| Formula | System | Method | Remark | Nuclear quadrupole coupling constant C_Q of ⁷¹Ga [MHz] | Electric field gradient asymmetry parameter |
|---|---|---|---|---|---|
| indium gallium oxide (amorphous, 1 In per 5 Ga) | Ga atom (bonded to 5 O; 3.67 Å from the defect) at interstitial H (charge -1; as a hydroxyl; nearest metals Ga at 2.4 Å, Ga at 2.6 Å, Ga at 2.7 Å, Ga at 2.7 Å and Ga at 2.8 Å) | DFT-r2SCAN | such values missed their lab check; a learned potential made the glass; metals trap two of the electrons, and in HSE06 such forms are almost never as stable as charge +1 | 11.2 | 0.86 |